At the ωB97M-V//PBE0-D3(BJ) level, gaseous IrF3 shows an energy of the broken-symmetry singlet relative to the triplet of 34.5 kJ/mol.
At the ωB97M-V//PBE0-D3(BJ) level, the gas-phase reaction BMe2(NEt2) → BMe2(NHEt) + C2H4 (remark: not checked against measurements) shows a reaction enthalpy change, ΔH_rxn (298 K) of 73.2 kJ/mol, a free energy change ΔG for the reaction at 298 K, 1 bar of 22 kJ/mol, a free energy change ΔG for the reaction at 500 K, 1 bar of -14 kJ/mol and a free energy change ΔG for the reaction at 700 K, 1 bar of -49 kJ/mol.
According to r²SCAN+rVV10, a surface Si atom (bonded to 3 N, and to N of the adsorbate; 0.2 Å below the adsorbate-free surface's top heavy atom) beside intact adsorbed HNMe2 on bare (0001) β-Si3N4 (surface concentration Γ = 0.67 nm⁻²) (remark: the surface is metastable, as it has a lower form) has a min. Si-N bond distance of 1.62 angstrom, a longest Si–N bond length of 1.80 angstrom and a length of the Si-N bond to the adsorbed species of 1.88 angstrom.
At the ωB97X-D3(BJ) level, the gas-phase encounter complex of MoCl5 and Si(NH2)(OSiH3)3 leading to Mo(NH2)Cl4 and SiCl(OSiH3)3 (doublet; second reactant: a molecular model of an amino group on oxide; surface modeled: silicon oxynitride) shows an entropy change from the isolated reactants at 298 K and 1 bar of -218.1 J/(mol K), a Hirshfeld fragment charge (first reactant) of -0.07 e and a total spin population on the atoms of the first reactant of 0.98.
According to transition-state theory on optB88-vdW//r²SCAN+rVV10, the reaction Mo(CO)6 → Mo(CO)5* + CO at a full inhibitor layer of isopropanol (bound by iPrOH + OH* → C3H7O* + H2O; 3.6 per nm²) on a-Al2O3 (7.2 OH/nm²) (supercell area 1.11 nm², p_gas = 10 Pa) (remark: not checked against measurements; a surface atom is drawn up, over an unknown barrier; from a constrained structure, not a true saddle; one patch of a glass that a learned potential made; the slab has a lower form; with estimated vibrations) has a log10[k(250 °C)/s⁻¹] for the adsorbed precursor state reacting of -29.6.
According to r²SCAN ΔSCF, an oxygen self-interstitial paired with tin incorporated on the indium sublattice in c-In2O3 (charge -1, on the In site with 6 O at 2.13 to 2.23 Å, atom: In with 7 O at 2.15 to 2.52 Å, 2.2 Å from the defect) (remark: such values missed their lab check, which had only other elements) has an In 3d BE shift referenced to the same crystallographic site in the pristine host of -0.57 eV, a ΔEB(In 3d) relative to the perfect-crystal In site average of -0.56 eV, an In 3d BE shift due to initial-state effects, relative to the same lattice site in the pristine bulk of -0.57 eV and a screening contribution to the In 3d binding-energy shift with respect to the corresponding site in the pristine crystal of 0.00 eV.
According to PBE0-D3(BJ), the gas-phase reaction SiF3(acac) → SiF2(acac) + F (acac: acetylacetonato) has a bond-breaking enthalpy at 298 K of 472.2 kJ/mol and a reaction entropy at 298 K and 1 bar of 133 J/(mol K).
At the RPBE//rev-vdW-DF2 level, beta-ZrSi [Cmcm] shows an E_f of -0.9 eV per atom. Experiment gives ZrSi (phase not stated) a formation enthalpy of -155 kJ/mol (298 K).
According to rev-vdW-DF2, Cu(111) with adsorbed AlH2Cl has a ΔE_ZPE upon adsorption of 0.04 eV, a net adsorbate charge (Bader partitioning of the electron density) of 0.24 e, a Δφ on adsorption at 0.9 nm² per adsorbate of 0.35 eV and a top harmonic vibrational frequency of the adsorbed species of 1344 1/cm.
At the vdW-DF2 level, AlMe3 adsorbed on TiN(111), with a full layer of NH in the places of the next N (molecular adsorbate, areal density 1.08 nm⁻²) (remark: not checked against measurements; an idealized termination; counts from the monomer, though the vapour can be largely dimers) shows a binding energy to the surface (negative if bound) of -0.47 eV.
At the dielectric-dependent range-separated hybrid r²SCAN level, an adatom of Hf on free-standing monolayer h-BN (remark: the conduction band edge is a weakly bound state; a charge is only barely stable; such values missed their lab check) shows a (+2/+1) defect level below the bottom of the conduction band of 7.67 eV.
According to TASK on r²SCAN geometries, 3C-SiC:Sb (F-43m, 1.56% of C sites, [Sb] = 7.6×10²⁰ cm⁻³) (periodic neutral impurities, r2SCAN lattice of the undoped host, spin-orbit coupling neglected) (remark: not checked against measurements) has a Fermi energy measured from the bottom of the conduction band for rigid filling of the undoped host bands with as many electrons of 0.450 eV and a rigid-band density of states at the Fermi level of the undoped host at the same electron concentration of 2.7e+21 per eV per cm³.
At the HSE06 + Boltzmann transport with a constant mean free path level, Cu4Ti [Pnma] (structure optimized with r2SCAN, axes chosen so that c > a > b) (remark: not checked against measurements) shows a transverse ordinary magnetoresistance Δρ/ρ0 (three-axis mean, B × mean free path = 100 T·nm) of 1.7 %, a transverse ordinary magnetoresistance Δρ/ρ0 (three-axis mean, B × mean free path = 1000 T·nm) of 45 %, an orbital Δρ/ρ (B ∥ I, three-axis average, Bℓ = 100 T nm) of 0.93 % and an orbital Δρ/ρ (B ∥ I, three-axis average, Bℓ = 1000 T nm) of 18 %.
At the r²SCAN+rVV10 level, the reaction C2F3O2* + H* → CF3COOH at a full inhibitor layer of CF3COOH (bound by CF3COOH + OH* → C2O2F3* + H2O; 3.4 per nm²) on a-SiO2 (4.1 OH/nm²) (A = 1.45 nm² per cell) (remark: this method missed its lab check on layers' densities and losses; a lower path may exist; one patch of a glass that a learned potential made; the products lie above the transition state; the slab has a lower form) shows a reaction barrier of 0.63 eV.
At the r²SCAN+rVV10 level, the coincidence interface of Rh(111) with N-terminated wurtzite AlN(000-1) (near-coincidence 4:3 cell, rotated through 30°, AlN layer under -0.1% and -0.1% in-plane strain) (remark: not checked against measurements; an idealized interface) shows a work of cleaving inside the Rh, leaving its interfacial layer attached of 5.00 J/m².
At the scalar-relativistic MP2 level, the phosphorus–rubidium neutral-atom pair in isolation (most stable electronic state found, E = 0 for the dissociated atoms) (remark: not checked against measurements) shows an E_int at R = 0.2 Å of 10372.0 eV, an E_int at R = 0.25 Å of 6390.5 eV, an E_int at R = 0.3 Å of 4158.6 eV, an E_int at R = 0.35 Å of 2854.8 eV, an E_int at R = 0.4 Å of 2054.7 eV and an E_int at R = 0.45 Å of 1526.1 eV.
At the r²SCAN+rVV10 level, Zn-doped, O-deficient anatase TiO2 (1 Zn_Ti + 1 V_O in 16 f.u.) (unstressed, most stable arrangement identified, Pm space group) (remark: not checked against measurements) shows a smallest of the lattice parameters a, b and c of 3.751 angstrom, a second-longest lattice constant of 3.801 angstrom, a maximum lattice parameter of 9.710 angstrom, a Vf.u. of 34.61 Å3 and a largest displacement magnitude u_max from ideal positions of 0.75 angstrom.
According to scalar-relativistic r²SCAN, the vanadium–lead neutral-atom pair in isolation (lowest-lying state found, classical elastic scattering, repulsive part of the interaction, Pb initially at rest, vs. V lab kinetic energy) (remark: not checked against measurements) has a cross-section for nuclear stopping at an energy of 125 eV of 194 eV Å², a cross-section for nuclear stopping at an energy of 374 eV of 358 eV Å², a cross-section for nuclear stopping at an energy of 1246 eV of 647 eV Å² and a cross-section for nuclear stopping at an energy of 3738 eV of 1040 eV Å².
According to HSE06 (relaxed in HSE06), amorphous In-Zn-O (In:Zn = 5:1) containing one interstitial O2 molecule (void-adjacent site average, EF = E_CBM, vs. O2(g)) (remark: a learned potential made the glass; not checked against measurements, and a related check on crystals missed; without dispersion) has a formation energy of the defect in the 0 charge state of 1.06 eV, a formation energy of the defect in the -1 charge state of 0.63 eV and a formation energy of the defect in the -2 charge state of 0.73 eV.
According to r2SCAN meta-GGA, a Zn atom (bonded to 5 O; 2.83 Å from the defect) at interstitial H (charge -1; as H on metal; nearest metals Zn at 1.7 Å, Zn at 1.9 Å, Zn at 2.3 Å, Zn at 2.8 Å and Zn at 3.0 Å) in amorphous GaZnO_x (Ga/Zn = 1/1) (remark: not checked against measurements; a learned potential made the glass; usually not the lowest form at this charge; includes a lasting rearrangement of the glass; without the cell's charged background, about 0.2 eV higher per unit of positive charge; with the core hole its sign may differ) has a Zn 1s XPS binding energy shift (initial-state approximation) referenced to the mean of all Zn sites in the defect-free film of -0.38 eV and an initial-state contribution to the Zn 1s binding energy shift, referenced to the same atom with no defect present of 0.23 eV.
According to RPBE//rev-vdW-DF2, the reaction Ti(CH3)Cl3(g) + 5 Al(CH3)2Cl(g) + 7/2 H2(g) → TiAl(s) + 4 Al(CH3)Cl2(g) + 7 CH4(g) (remark: this method missed its lab check, putting depositions too far uphill) has an electronic contribution to the reaction energy of -4.92 eV, a Gibbs free energy of reaction at 200 °C and 1 bar partial pressure of each gas of -4.50 eV, a Gibbs free energy of reaction at 300 °C and 1 bar partial pressure of each gas of -4.53 eV and a Gibbs free energy of reaction at 400 °C and 1 bar partial pressure of each gas of -4.54 eV.
According to r²SCAN-D4//ωB97X-D3(BJ), the gas-phase dissociation SnMeCl → SnMe + Cl (remark: not checked against measurements) has a D_0 of 4.02 eV.
At the r²SCAN+rVV10 level, HfCl4 adsorbed on a full inhibitor layer of 1-hexyne (bound by BuCCH → C6H9* + ½ H2; 6.3 per nm²), less one molecule per cell, on bare Ru(0001) surface (A = 1.57 nm² per cell) shows a shortest hafnium–hydrogen distance, from the molecule to an inhibitor of 2.80 angstrom, a Δz of the precursor's Hf from the undisturbed layer's top heavy atom, positive above it of 2.8 angstrom and a total Bader charge of the adsorbed molecule of 0.00 e.
At the DD-r²SCAN level, manganese incorporated on the hafnium sublattice in ZrHfO4 [Pc] (spin magnetic moments of 2 and 3 μB in charge states +1 and 0, respectively) (remark: the spin is unsure; may be a broken-symmetry spin state; the host also self-traps holes; from an extrapolated curve; such barriers missed their lab check, and real ones can be far lower) shows a classical hole capture barrier at charge 0 from the configuration coordinate diagram of 0.00 eV.